DFT results

crystal, space group, system, functional, remark, isotropic ⁵⁷Fe hyperfine coupling a [MHz], axial ⁵⁷Fe hyperfine coupling b (A∥ = a + 2b) [MHz]
zinc-blende SiGe, #216, "Fe incorporated on the Si sublattice (Fe_{Si}), an ordered alloy, charge -1, spin 5/2, about Td symmetry, nucleus: Fe with 4 Ge at 2.43 Å, part of the defect and with the most spin", DFT-HSE06, "transition-metal guests' couplings missed their lab check; the ground state is unsure; the orbital term is left out, and may be large", -6.28, 0.00
diamond (carbon), -, "substitutional Fe dopant (Fe_{C}), charge +1, spin 1/2, about D2d symmetry, nucleus: Fe with 4 C at 1.75 Å, part of the defect and with the most spin", DD-PBE0 on HSE06 geometries, "transition-metal guests' couplings missed their lab check; the orbital term is left out, and may be large", -1.86, 21.1
hexagonal lanthanum oxide, #164, "Fe incorporated on the La sublattice (Fe_{La}), charge +1, spin 3, about Cs symmetry, nucleus: Fe with 4 O at 1.90 to 1.92 Å, part of the defect and with the most spin", DFT-HSE06, "transition-metal guests' couplings missed their lab check; the orbital term is left out, and may be large", -13.8, -0.01